Simulation summary

We ran HSE06 on the Fe-Sn pair (Fe<sub>Ga</sub>–Sn<sub>Ga</sub>) in wurtzite GaN (charge 0, spin 2, about Cs symmetry, nucleus: Fe with 4 N at 2.00 to 2.10 Å, part of the defect and with the most spin) (remark: transition-metal guests' couplings missed their lab check; the orbital term is left out, and may be large) and found that its principal component of the ⁵⁷Fe hyperfine tensor (smallest in absolute value) is -3.38 MHz, its principal component of the ⁵⁷Fe hyperfine tensor (second largest in magnitude) is -14.3 MHz, its principal ⁵⁷Fe hyperfine coupling constant of largest magnitude is -22.7 MHz and its core contribution to A<sub>iso</sub>(⁵⁷Fe) is -29.5 MHz.